Computed values

SiH2Cl2* dissociation into SiHCl2* and H* on Si-terminated TaSi2(10-12) with 9.2 preadsorbed Cl atoms per nm², 1.53 nm² cell
functional: rev-vdW-DF2
remark: the layer has a lower arrangement that the search missed; the barrier may be too high, as the path starts above the reactants' lowest state; the surface itself rearranges; counts from the reactant's rearranged layer; the top may be too high, as its layer is in a higher form than the reactant's; may include a further rebuilding of the surface; the layer is metastable
d(Si–H) at the transition state for the bond being cleaved: 1.85 Å
ν_imag of the transition state (magnitude, slab frozen): 829 cm-1
net Bader charge on the adsorbate in the activated complex: -0.24 e
zero-point energy correction to the forward activation energy: -0.09 eV